At the rev-vdW-DF2 level, CH2CC* + O* → CHCC* + OH* on Ru(10-15) (remark: this method missed its lab check; a much lower path may exist) shows a ΔE‡ from the separately adsorbed reactants of 1.85 eV.
At the optB88-vdW//rev-vdW-DF2 level, MoO2F2* + H* → MoO2F* + HF* on Mo(110) (remark: the same calculation in rev-vdW-DF2 missed its lab check; only an estimate, as no saddle converged) shows a ΔE‡ from the separately adsorbed reactants of 1.98 eV.